DFT results

r²SCAN+rVV10 gives C15H12N4 (space group P-1) a m* of holes at 3° from the c-axis of 2.8 m_e and an effective mass of holes at 5° to the bc-plane normal of 19 m_e.

r²SCAN gives CaRhBi (space group Pnma) a Rh–Bi nearest-neighbor distance of 2.73 Å and a Ca–Rh nearest-neighbor distance of 3.13 Å.